Computed values

* InIr₂Y₂ in Immm, #71: r²SCAN, from the optical spectrum ħω_p (Drude) 3.78 eV
* Au₂Ga₂In in P6₃/mmc, #194: r²SCAN, from the optical spectrum ħω_p (Drude) 6.59 eV
* ReTcTi in P3̄m1, #164, wavelength: 633, thickness: 10: PBEsol, from the optical spectrum ħω_p (Drude) 5.16 eV
* In₂LiNi in Fm3̄m, #225: r²SCAN, from the optical spectrum ħω_p (Drude) 6.77 eV
* RbRh2P2 in I4/mmm: r²SCAN, from the optical spectrum ħω_p (Drude) 3.43 eV
* S₂SrY in R3̄m, #166: r²SCAN, from the optical spectrum ħω_p (Drude) 4.52 eV
* BaPbSn₄ in P6/mmm, #191, wavelength: 800, thickness: 10: PBEsol, from the optical spectrum ħω_p (Drude) 6.06 eV
* BiHgTl in P3m1, #156, wavelength: 800, thickness: 10: PBEsol, from the optical spectrum ħω_p (Drude) 7.10 eV
* AlBMo MAB phase in Cmcm, #63: r²SCAN, from the optical spectrum ħω_p (Drude) 3.13 eV
* ClSiY in P3̄m1, #164: r²SCAN+rVV10, from the optical spectrum ħω_p (Drude) 4.02 eV
* As₂CaPt₂Zr in P6₃/mmc, #194: r²SCAN, from the optical spectrum ħω_p (Drude) 3.16 eV
* SrHf3S6 in C2/m, wavelength: 633, thickness: 10: PBEsol, from the optical spectrum ħω_p (Drude) 3.69 eV